At the DFT-r2SCAN level, NaYI4 (P2/m) shows a density of 4.10 g/cm³, an energy above competing phases of 15 meV/atom and a cohesive energy of 3.28 eV/atom.
According to DFT-r2SCAN, Zr8N5 (31-1) (C2/m) has a work function of 2.94 eV.
According to r2SCAN+rVV10, Bi3AlS6 (Cmc2_1) has a binding energy of a hydrogen-like donor of 2.1 meV, an orbital radius of a hydrogen-like donor of 59.7 Å and a static permittivity that screens a point charge of 59.3.
At the r2SCAN+rVV10 level, In3GaP4 (I-42m) shows a volume of 24.0 Å³/atom.